Calculated properties

the tetragonal Ru$_3$PtGeSi$_3$(110) surface (space group P4mm, tetragonal) (10.6 Å thick layer) was studied in r2SCAN meta-GGA, where its specific surface energy equals 0.86 J/m².

Within MACE-MPA-0 (machine-learned potential), the tetragonal CdHg$_4$Se$_2$Te$_3$(100) surface (space group I$\bar{4}$m2, tetragonal) (6.8 Å thick layer) is found to have a specific surface energy of 0.12 J/m².

the orthorhombic BaCu$_2$P$_4$(010) surface (space group Fddd, orthorhombic) (7.5 Å thick layer) was studied in r2SCAN+SOC (remark: doubtful: it includes the strain energy of another functional's geometry), where its specific surface energy equals 0.79 J/m².

Within r2SCAN meta-GGA, the monoclinic InAl$_3$P$_3$As(010) surface (space group Cm, monoclinic) (6.0 Å thick layer) is found to have a specific surface energy of 0.95 J/m².

The (10-10) surface of ScZn2 (space group P63/mmc) (13.5 Å film) was studied in DFT (PBEsol), where its specific surface energy equals 1.42 J/m².

The (001) surface of Ta4SiSe8 (space group F-43m) (5.2 Å film) was studied in DFT-LDA (remark: doubtful: it includes the strain energy of another functional's geometry), where its specific surface energy equals 0.56 J/m².

Within PET-OMAD-S (machine-learned potential), the (101) surface of TaNb4Ga3 (space group I4/mcm) (9.1 Å film) is found to have a specific surface energy of 2.18 J/m².

the monoclinic Au$_3$Ag$_7$(100) surface (space group C2/m, monoclinic) (7.9 Å thick layer) was studied in r2SCAN meta-GGA, where its specific surface energy equals 1.09 J/m².

Within vdW-DF3-opt2, the rhombohedral BaBiO$_3$(10$\bar{1}$0) surface (7.1 Å thick layer) (remark: doubtful: it includes the strain energy of another functional's geometry) is found to have a specific surface energy of 0.85 J/m².

Within r2SCAN meta-GGA, the monoclinic Ba$_3$Sc$_2$Bi$_4$(010) surface (space group C2/m, monoclinic) (9.9 Å thick layer) is found to have a specific surface energy of 0.65 J/m².

Within HSE06 hybrid DFT, the tetragonal MgTe(100) surface (space group P4$_2$/mnm, tetragonal) (11.6 Å thick layer) is found to have a specific surface energy of 0.21 J/m².

Within DFT (PBEsol), the half-Heusler CePtBi(110) surface (9.6 Å thick layer) is found to have a specific surface energy of 1.06 J/m².

Within SevenNet-0 (machine-learned potential), the (010) surface of TiAl2 (space group Pmmn) (5.6 Å film) is found to have a specific surface energy of 1.18 J/m².

Within PET-OMAD-S (machine-learned potential), the monoclinic Sc$_6$S$_5$(110) surface (space group C2/m, monoclinic) (15.5 Å thick layer) is found to have a specific surface energy of 1.12 J/m².

Within PET-OMAD-S (machine-learned potential), the tetragonal HfZrAg$_2$(110) surface (space group P4mm, tetragonal) (4.8 Å thick layer) is found to have a specific surface energy of 1.57 J/m².

Within HSE06 hybrid DFT, the (111) surface of L12 CrPt3 (space group Pm-3m) (8.9 Å film) (remark: doubtful: it includes the strain energy of another functional's geometry) is found to have a specific surface energy of 1.67 J/m².

the tetragonal Pd$_5$Au$_2$Te(100) surface (space group I4/mmm, tetragonal) (4.1 Å thick layer) was studied in DFT (PBEsol), where its specific surface energy equals 1.36 J/m².

the tetragonal TaRh(001) surface (space group P4/nmm, tetragonal) (11.9 Å thick layer) was studied in r2SCAN meta-GGA, where its specific surface energy equals 3.02 J/m².

The (101) surface of MgGa2Te4 (space group I-42m) (16.1 Å film) was studied in MACE-MPA-0 (machine-learned potential), where its specific surface energy equals 0.23 J/m².

the tetragonal LaY$_2$In(100) surface (space group I$\bar{4}$m2, tetragonal) (9.5 Å thick layer) was studied in DFT (PBEsol), where its specific surface energy equals 0.99 J/m².

Within DFT (PBEsol), the rhombohedral Ti$_4$TaRu$_3$Cu$_2$(11$\bar{2}$0) surface (space group R3m, rhombohedral) (8.7 Å thick layer) is found to have a specific surface energy of 2.23 J/m².

Within DFT (PBEsol), the tetragonal MgHfZrPd(110) surface (space group P4mm, tetragonal) (13.8 Å thick layer) is found to have a specific surface energy of 1.69 J/m².

The (110) surface of TaW2Mo (space group Fm-3m) (6.7 Å film) was studied in HSE06 hybrid DFT (remark: doubtful: it includes the strain energy of another functional's geometry), where its specific surface energy equals 3.57 J/m².

The (10-10) surface of Hf3RhPd2Al3 (space group P-62m) (6.2 Å film) was studied in PET-OMAD-S (machine-learned potential), where its specific surface energy equals 2.00 J/m².

Within DFT (PBEsol), the tetragonal SrPd$_2$P$_4$(100) surface (space group I4/mmm, tetragonal) (10.3 Å thick layer) is found to have a specific surface energy of 0.68 J/m².

Within r2SCAN meta-GGA, wolframite-type iron(II) molybdate(110) (3.6 Å film) (remark: doubtful: it includes the strain energy of another functional's geometry) is found to have a specific surface energy of 0.90 J/m².

Within HSE06 hybrid DFT, the (010) surface of InPd4Sb3 (space group Imm2) (11.2 Å film) (remark: doubtful: it includes the strain energy of another functional's geometry) is found to have a specific surface energy of 1.10 J/m².

Within DFT (PBEsol), the trigonal CaMgCu$_2$P$_2$(11$\bar{2}$0) surface (space group P$\bar{3}$m1, trigonal) (5.9 Å thick layer) is found to have a specific surface energy of 1.20 J/m².

the monoclinic AuCuNi$_3$Sn$_2$(010) surface (space group Cm, monoclinic) (5.9 Å thick layer) was studied in r2SCAN meta-GGA, where its specific surface energy equals 1.15 J/m².

Within rVV10, the (101) surface of CaPt2GaSn (space group P4/nmm) (7.9 Å film) (remark: doubtful: it includes the strain energy of another functional's geometry) is found to have a specific surface energy of 0.94 J/m².

the rhombohedral Ta$_3$Mo$_4$(10$\bar{1}$1) surface (space group R$\bar{3}$m, rhombohedral) (11.4 Å thick layer) was studied in N12 (remark: doubtful: it includes the strain energy of another functional's geometry), where its specific surface energy equals 3.50 J/m².

the tetragonal LuAg$_4$(101) surface (space group I4/m, tetragonal) (10.5 Å thick layer) was studied in vdW-DF (remark: doubtful: it includes the strain energy of another functional's geometry), where its specific surface energy equals 1.16 J/m².